DFT results

SCAN predicts that CaLa₂Se₃ (P-3m1) has a DOS within ~0.2 eV of EF of 0.398 states/eV per atom.

r2SCAN gives Fe7Co (Pmmm) a DOS within ~0.2 eV of EF of 0.591 states/eV per atom, an electron spin polarization in an energy window around EF of -55.52 %, a largest local spin magnetic moment μ_spin of 2.903 μB and an orbital moment of the most magnetic element of 0.047 μB.

LAK predicts that NbCo₂Ir (Fm-3m) has a DOS within ~0.2 eV of EF of 0.889 states/eV per atom, an avg. Fermi velocity vF of 3.406 10⁵ m/s, an electron spin polarization in an energy window around EF of -22.07 % and a largest local spin magnetic moment μ_spin of 2.114 μB.

r2SCAN+D3(BJ) predicts that NbTiMoS₆ (P3m1) ((0001) in-plane biaxial strain of +2%, no out-of-plane cell relaxation) (remark: doubtful: the average over energy may be far from the value at the Fermi level itself, and can even change the other way) has a DOS within ~0.2 eV of EF of 0.482 states/eV per atom.

PBEsol predicts that Co₂AgCuAl₆ (P3m1) (pressure: 12 GPa) has a DOS within ~0.2 eV of EF of 0.346 states/eV per atom.

r2SCAN predicts that HfNiGa (P-62m) (+3% strain along the [0001] axis, no transverse cell relaxation) has a DOS within ~0.2 eV of EF of 0.364 states/eV per atom.

LDA predicts that Ba₂Ag₃Se₂S₂ (I4/mmm) has a DOS within ~0.2 eV of EF of 0.252 states/eV per atom.

rSCAN predicts that MoCuAl₂ (P4/mmm) ((100) in-plane biaxial strain of +1.2%) has a DOS within ~0.2 eV of EF of 0.645 states/eV per atom, an avg. Fermi velocity vF of 3.328 10⁵ m/s, a strain energy of 2.047 meV/atom and a mean biaxial stress (tension positive) of 1.839 GPa.

rev-vdW-DF2 gives BSe (Fm-3m) a DOS within ~0.2 eV of EF of 0.262 states/eV per atom, an avg. Fermi velocity vF of 14.62 10⁵ m/s, a VRH shear modulus G of 81.65 GPa, a polycrystalline Young's modulus (Hill) of 198.4 GPa, a relative energy E_rel (reference: R3m structure) of 1013 meV/atom and a Poisson's ratio νH in the Hill approximation of 0.215.

HSE06 gives Ni₅GaP (P4/mmm) ((100) in-plane biaxial strain of +1.6%, no out-of-plane cell relaxation) a DOS within ~0.2 eV of EF of 0.103 states/eV per atom, a strain energy of 7.796 meV/atom and a mean biaxial stress (tension positive) of 6.598 GPa.

r2SCAN+D3(BJ) gives Pt2S3 (R-3m) (at 4.5 GPa) a DOS within ~0.2 eV of EF of 0.223 states/eV per atom.

r2SCAN-L gives NbW₄Co₅ (P4/mmm) a DOS within ~0.2 eV of EF of 1.325 states/eV per atom.

PBEsol predicts that MnFe₂Ni (P4/mmm) ((001) in-plane biaxial strain of +0.8%) (remark: doubtful) has a DOS within ~0.2 eV of EF of 1.054 states/eV per atom, an avg. Fermi velocity vF of 3.076 10⁵ m/s, an electron spin polarization in an energy window around EF of 11.38 %, a largest local spin magnetic moment μ_spin of 1.874 μB, a strain energy of 1.284 meV/atom and a mean biaxial stress (tension positive) of 2.215 GPa.

HSE06 predicts that Nb₄Ta₃Mo₂ (P-3m1) (pressure: 8 GPa) (remark: doubtful) has a DOS within ~0.2 eV of EF of 0.796 states/eV per atom.

r2SCAN+D3(BJ) predicts that HfCuGa₂ (Cmcm) (pressure: 2 GPa) has a DOS within ~0.2 eV of EF of 0.419 states/eV per atom.

WC predicts that CaNi₂Sb₂ (P4/nmm) has a DOS within ~0.2 eV of EF of 0.554 states/eV per atom.

LDA predicts that WTl₂OF₅ (I4mm) (remark: doubtful: the average over energy may be far from the value at the Fermi level itself, and can even change the other way) has a DOS within ~0.2 eV of EF of 0.609 states/eV per atom.

rMS-RPBEl gives LiNiC₂O₆ (R-3) a DOS within ~0.2 eV of EF of 0.351 states/eV per atom, an electron spin polarization in an energy window around EF of 100 % and a largest local spin magnetic moment μ_spin of 1.129 μB.

HSE06 predicts that Ca₂Au₄GaGe₃ (P-4m2) (remark: doubtful: the average over energy may be far from the value at the Fermi level itself, and can even change the other way) has a DOS within ~0.2 eV of EF of 0.311 states/eV per atom.

PBEsol+SOC predicts that SmInTeSe (R3m) has a DOS within ~0.2 eV of EF of 2.888 states/eV per atom, a largest local spin magnetic moment μ_spin of 5.314 μB and a maximum absolute local orbital moment of 2.074 μB.

HSEsol gives Ru₅Mo₃ (P4/mmm) (remark: doubtful) a DOS within ~0.2 eV of EF of 0.442 states/eV per atom.

HSE12s gives Hf₂TlC MAX phase a DOS within ~0.2 eV of EF of 0.180 states/eV per atom.

r2SCAN+rVV10 gives FeV₂TeS₅ (Cm) (fixed FeNb₂TeS₅ cell) (remark: doubtful) a DOS within ~0.2 eV of EF of 0.303 states/eV per atom, an electron spin polarization in an energy window around EF of -72.38 % and a largest local spin magnetic moment μ_spin of 2.746 μB.

PBEsol gives PdZrF₆ (I4/m) (fixed CuZrF₆ cell) a DOS within ~0.2 eV of EF of 0.865 states/eV per atom.